Computed values

Crystal; Space group; Functional; Result
C30H28B2N2O4; P-1; r2SCAN+rVV10 shifted to the HSE06 gap; "static refractive index n(0) 1.83; high-frequency dielectric constant ε_∞ 3.35; RI at 589 nm 1.90; Δn (long-wavelength limit) 0.313; Δn(589 nm) 0.372; Abbe number (ν_d) 15"
monoclinic TaCa₂Na₃Se₆; No. 12; r2SCAN+rVV10 shifted to the HSE06 gap; "static refractive index n(0) 2.61; high-frequency dielectric constant ε_∞ 6.84; RI at 589 nm 3.55; Δn (long-wavelength limit) 0.113; Δn(589 nm) 0.296; energy at which direct absorption first reaches 1 per micrometre 2.04 eV"
rhombohedral PaAc₂KSe₆; No. 146; r2SCAN+rVV10 shifted to the HSE06 gap; "static refractive index n(0) 2.31; high-frequency dielectric constant ε_∞ 5.32; RI at 589 nm 2.46; Δn (long-wavelength limit) 0.020; Δn(589 nm) 0.018; Abbe number (ν_d) 9.9"
monoclinic Sr₃K₂Br₈; No. 12; r2SCAN+rVV10 shifted to the HSE06 gap; "static refractive index n(0) 1.64; high-frequency dielectric constant ε_∞ 2.68; RI at 589 nm 1.66; Δn (long-wavelength limit) 0.008; Δn(589 nm) 0.008; Abbe number (ν_d) 37"
triclinic C₄H₁₀N₄Na₂O₇; No. 2; r2SCAN+rVV10 shifted to the HSE06 gap; "static refractive index n(0) 1.65; high-frequency dielectric constant ε_∞ 2.72; RI at 589 nm 1.69; Δn (long-wavelength limit) 0.235; Δn(589 nm) 0.287; Abbe number (ν_d) 23"
tetragonal C₈H₂₄FeGe₄N₂S₁₀; No. 82; r2SCAN+rVV10 shifted to the HSE06 gap; "static refractive index n(0) 1.94; high-frequency dielectric constant ε_∞ 3.76; RI at 589 nm 2.00; Δn (long-wavelength limit) 0.027; Δn(589 nm) 0.034; Abbe number (ν_d) 20"
monoclinic OsNa₄N₃; No. 9; r2SCAN shifted to the HSE06 gap; "static refractive index n(0) 2.09; high-frequency dielectric constant ε_∞ 4.36; RI at 589 nm 2.03; Δn (long-wavelength limit) 0.265; Δn(589 nm) 0.372; energy at which direct absorption first reaches 1 per micrometre 1.79 eV"
TlMnH2Cl8; C2/m; r2SCAN+U+rVV10 shifted to the HSE06 gap; "static refractive index n(0) 1.92; high-frequency dielectric constant ε_∞ 3.70; RI at 589 nm 2.03; Δn (long-wavelength limit) 0.148; Δn(589 nm) 0.192; energy at which direct absorption first reaches 1 per micrometre 2.60 eV"